## W3MoO12 (space group I4mm)
DFT (LDA) results
formation energy: -2.43 eV per atom

## ordered Al0.75In0.25N (space group No. 221)
DFT-PBE results
formation energy: -0.60 eV per atom